Simulation summary

DFT (PBE) predicts that BiTaSe₄ (I4₁/a, No. 88) has a density of 6.893 g/cc, an avg. NN distance rNN of 2.526 Å, a unit-cell edge length a of 6.618 Å, a lattice parameter c of 15.53 Å and a min. NN distance for Bi of 3.021 Å.
r2SCAN meta-GGA gives AgCd₂CCl (Imma, No. 74) (atomic ordering with Ima2 symmetry) a density of 6.806 g/cc, an avg. NN distance rNN of 2.441 Å, a unit-cell edge length a of 6.448 Å, a unit cell dimension b of 8.979 Å and a lattice parameter c of 6.407 Å.